Task: estimate the B2GP-PLYP-D3(BJ)//ωB97X-D3(BJ) result for the gas-phase dissociation IrMeCl3 → IrMeCl2 + Cl (remark: not checked against measurements).
Answer: bond dissociation energy D_0 2.45 eV

Task: estimate the r2SCAN-D4//ωB97X-D3(BJ) result for the gas-phase ion-pair formation e⁻ + BMe(NH2) → B(NH2)⁺ + CH3⁻ + e⁻ (remark: not checked against measurements).
Answer: thermochemical reaction threshold ΔE(0 K) 11.90 eV

Q: What does r2SCAN ΔSCF on r2SCAN+rVV10 geometries give for a surface O atom (bonded to 2 Hf, and to Ru of the adsorbate; 0.7 Å below the adsorbate-free surface's top heavy atom) beside the adsorbed product of the step O-H* + Ru(EtCp)(dmpd) → O-Ru(EtCp)* + Hdmpd (dmpd = 2,4-dimethylpentadienyl) on hydroxylated monoclinic HfO2(-111), with 2.3 terminal OH and 2.3 bridging OH per nm² (coverage 0.76 per nm²) (remark: its lab check passed, but had no case like this; the product may have lower forms)?
A: The O 1s BE (vs. E_vac of the adsorbate-free surface, one-point calibration to experiment) is 534.42 eV, the O 1s BE shift from the substrate signal is -0.78 eV, the O 1s XPS shift due to initial-state effects, measured from the substrate's own peak is -0.61 eV and the final-state term of ΔE_B(O 1s) relative to the substrate peak is -0.17 eV.

Q: What does HSE give for a vacancy of O in α-quartz GeO2 (space group P3121) (charge +1, spin 1/2, about C1 symmetry, nucleus: Ge with 3 O at 1.76 to 1.77 Å, with the most spin) (remark: this charge is never the stable one)?
A: The ⁷³Ge NQCC (eQV_zz/h) is -8.54 MHz, the quadrupolar asymmetry parameter η_Q is 0.61, the atomic spin population (Voronoi partitioning) is 0.616 electrons, the s contribution to the site's PAW-sphere spin magnetisation is 0.180 electrons, the site-projected net spin of p character (PAW sphere) is 0.189 electrons and the atomic d spin population ρ_d (PAW sphere) is 0.009 electrons.

Task: estimate the ωB97M-V/SMD//B3LYP-D4 result for the fifth transition state in the aqueous cleavage of the Si-N bond of Si(NH2)2F-NH2 (a cluster model of silicon nitride) by H3PO4 (3 further explicit waters, etchant at 1 mol/L, associative path; at this point: 3 H transfers).
Answer: Si–N(leaving group) Wiberg bond index 0.47, intrinsic atomic orbital (IAO) charge on the Si center 1.83 e and charge of the departing N atom in the intrinsic atomic orbital basis -0.76 e

Q: What does GGA-PBEsol give for scandium trialuminide(221) (L12 structure, unreconstructed, vicinal to (111), second lowest-energy edge termination in PBEsol at midway chemical potentials, whose least coordinated atom is Al with 7 neighbours, with 0.33 fewer Sc atoms per period than the crystal and its terraces would have) (remark: not checked against measurements)?
A: The surface energy σ (chemical potentials midway between the pure elements' limits) is 1.57 J m⁻².

Task: estimate the LAK on r2SCAN geometries result for an H atom (neighbours Zn at 1.62 Å (which has 3 O), Zn at 1.71 Å (3 O); nearest O at 2.58 and 2.71 Å) at an O vacancy holding one H (charge 0; as H on metal; the missing O was bonded to 2 In and 2 Zn; nearest metals Zn at 1.9 Å, In at 2.0 Å, Zn at 2.0 Å, In at 2.5 Å and In at 3.5 Å) in amorphous multicomponent oxide with In, Ga and Zn cations in a mole ratio of 2:1:3 (remark: not checked against measurements; a learned potential made the glass; it may ionize in a larger cell; this form is never the stable one in HSE06).
Answer: A_iso(¹H) 69 MHz, principal ¹H hyperfine coupling constant of least magnitude 67.6 MHz, ¹H hyperfine coupling tensor principal component (intermediate in magnitude) 68.2 MHz and A_max(¹H) (hyperfine principal value of largest magnitude) 71.3 MHz

Q: What does transition-state theory with Eckart tunneling on PW6B95-D3(BJ)//ωB97X-D3(BJ) give for the gas-phase formation of In(SiCl3)(CH3)2 and CH4 from In(CH3)3 and SiHCl3 by silylation (remark: not checked against measurements)?
A: The decadic logarithm of the reaction rate constant in cm³ per molecule per second at 100 °C in the high-pressure limit is -31.5, the decadic logarithm of the reaction rate constant in cm³ per molecule per second at 200 °C in the high-pressure limit is -28.2, the decadic logarithm of the reaction rate constant in cm³ per molecule per second at 300 °C in the high-pressure limit is -25.9 and the decadic logarithm of the reaction rate constant in cm³ per molecule per second at 400 °C in the high-pressure limit is -24.2.